formula, space group, system, theory, remark, mean electron mass [m_e], observed
YOI, P4/nmm, -, optB88-vdW, -, 1.55, -
tetragonal BaPbTi2O6, #123, -, DFT-PBE, doubtful, 0.66, -
trigonal CdAs2O6, #162, -, DFT-r2SCAN, -, 0.28, -
CdMnCl4, -, "isolated sheet, uniaxial strain εyy = +1%, y in-plane and ⊥ shortest lattice vector", PBE+U, -, 0.47, -
monoclinic GaScO3, #8, shear strain of +3.6% between the [001] and [010] directions, rev-vdW-DF2, -, 0.41, -
rhombohedral CdPtBr6, #166, -, DFT-PBE, -, 0.27, -
tetragonal Cd2ZnSSe2, #119, -, DFT-r2SCAN, -, 0.12, -
cubic RbO4Cl, #216, (001)-plane biaxial strain: +1.2%, DFT-PBE, -, 0.59, -
orthorhombic LaYAl2O6, #44, -, AM05, -, 0.80, -
rhombohedral SnGe5N8, #166, -, DFT-PBEsol, -, 0.14, -
trigonal CdMg4S5, #156, -, DFT-PBEsol, -, 0.29, -
tetragonal Ba2HfZrO6, #123, 3 GPa, DFT-PBEsol, -, 0.48, -
InLaNb2O7, I-4m2, -, DFT-r2SCAN, -, 0.55, -
tetragonal Cu2CdO4, #88, -, DFT (LDA), doubtful: the gap is so narrow that the bands may be inverted, 1.33, -
zinc-blende SiC, -, +1.2% strain applied along the [001] axis, WC, -, 0.29, "unstrained SiC (zincblende, F-43m): electron mass 0.31 m_e"
monoclinic BiSbSe3, #8, -, r2SCAN+rVV10, -, 0.13, -
monoclinic LaTa3O9, #12, +1.6% axial strain along [001] at fixed cross-section, DFT-PBEsol, doubtful, 0.46, -
trigonal W4Se7Te, #156, (0001)-plane biaxial strain: +1%, PBE+D3(BJ), -, 0.53, -
hexagonal MoSSe, #187, shear strain of +4.5% between the [11-20] and [1-100] directions, GFN1-xTB (tight binding), -, 0.82, -
orthorhombic Pb2ZrSnO6, #38, (100)-plane biaxial strain: -0.75%, DFT-PBE, -, 0.31, -
trigonal InScAl2N4, #156, (10-10)-plane biaxial strain: +1%, rVV10, -, 0.26, -
Bi2InGaO6, P-6m2, at 6 GPa, WC, -, 0.38, -
gamma-Li2BeSiO4, -, -, DFT-PBEsol, -, 0.56, -
monoclinic ScGaAl2N4, #6, "+4.5% equibiaxial strain in (010), other strain components zero", DFT-PBEsol, -, 0.28, -
monoclinic GaAlO3, #8, -, GLLB-SC, -, 0.37, -
hexagonal AlBN2, #187, 2 GPa, PBE+D3(BJ), -, 0.62, -
Sc2Te3, -, "isolated sheet, uniaxial Δa/a0 = +2%, with a the shortest lattice vector", DFT (LDA), doubtful, 0.45, -
Ba2ZrPbO6, P4/mmm, -1.2% biaxial strain in the (001) plane, DFT-PBEsol, -, 0.21, -
InGaO3, R32, -1% biaxial strain in the (11-20) plane, DFT-PBE, -, 0.17, -
rhombohedral NaGaF4, #166, -, DFT (LDA), -, 0.53, -
Sb2SeTe2, -, isolated sheet, PBE+D3(BJ), -, 0.10, -
GaS, -, sheet, DFT (LDA), doubtful, 0.20, -